Simulation summary

tetragonal HfCuSiP (space group P4/nmm, #129) by r²SCAN → 5d-projected local density of states at the Fermi level per eV per hafnium atom 0.25, 3d-projected local density of states at the Fermi level per eV per copper atom 0.037, 3p-projected local density of states at the Fermi level per eV per silicon atom 0.13, 3p-projected local density of states at the Fermi level per eV per phosphorus atom 0.087